- monoclinic O$_{2}$S$_{2}$Sb$_{4}$SeTe in Cm, #8: r2SCAN+D3(BJ)-ATM excess enthalpy over a mechanical mixture of C2/m Sb$_{2}$OSSe and C2/m Sb$_{2}$OSTe 2.632 meV/atom